Within rev-vdW-DF2, bilayer 1T-HfS$_2$ with antiparallel AbC–CbA stacking order (out-of-plane pressure of 8 GPa, stacking labeled bottom to top, anions in uppercase) (remark: not checked against measurements; sensitive to the choice of valence shells) is found to have a ΔE (ΔH) relative to AbC AcB stacking of 302.92 meV per unit cell and a d$_{int}$ (distance between the layers' facing atomic planes) of 2.921 angstrom.

Within rev-vdW-DF2, an antiparallel bilayer of HfSe2 in AbC CbA stacking (under a vertical pressure of 4 GPa, sites lettered from the bottom, anions in capitals) (remark: not checked against measurements; sensitive to the choice of valence shells) is found to have a ΔE (ΔH) relative to AbC AcB stacking of 211.54 meV per unit cell and a d$_{int}$ (distance between the layers' facing atomic planes) of 3.223 angstrom.

Within r2SCAN+rVV10, an antiparallel bilayer of ZrSe2 in AbC CbA stacking (under a vertical pressure of 4 GPa, sites lettered from the bottom, anions in capitals) (remark: not checked against measurements) is found to have a ΔE (ΔH) relative to AbC AcB stacking of 215.36 meV per unit cell and a d$_{int}$ (distance between the layers' facing atomic planes) of 3.243 angstrom.

the intermediate structure of antiparallel bilayer SnS$_2$ halfway between its AbC-AcB and AbC-BaC states (out-of-plane pressure of 2 GPa, stacking labeled bottom to top, anions in uppercase) was studied in optB86b-vdW (remark: not checked against measurements; sensitive to the choice of valence shells), where its ΔE (ΔH) relative to AbC AcB stacking equals 38.61 meV per unit cell and its d$_{int}$ (distance between the layers' facing atomic planes) equals 2.803 angstrom.

bilayer 1T-PtSe$_2$ with antiparallel AbC–CbA stacking order (out-of-plane pressure of 2 GPa, stacking labeled bottom to top, anions in uppercase) was studied in r2SCAN+rVV10 (remark: not checked against measurements), where its ΔE (ΔH) relative to AbC AcB stacking equals 231.20 meV per unit cell and its d$_{int}$ (distance between the layers' facing atomic planes) equals 3.531 angstrom.

Within optB86b-vdW, the intermediate structure of antiparallel bilayer PtS$_2$ halfway between its AbC-AcB and AbC-BaC states (out-of-plane pressure of 4 GPa, stacking labeled bottom to top, anions in uppercase) (remark: not checked against measurements; sensitive to the choice of valence shells) is found to have a ΔE (ΔH) relative to AbC AcB stacking of 56.91 meV per unit cell and a d$_{int}$ (distance between the layers' facing atomic planes) of 2.556 angstrom.

Within r2SCAN+rVV10, the intermediate structure of antiparallel bilayer SnSe$_2$ halfway between its AbC-AcB and AbC-BaC states (out-of-plane pressure of 2 GPa, stacking labeled bottom to top, anions in uppercase) (remark: not checked against measurements) is found to have a ΔE (ΔH) relative to AbC AcB stacking of 41.09 meV per unit cell and a d$_{int}$ (distance between the layers' facing atomic planes) of 2.934 angstrom.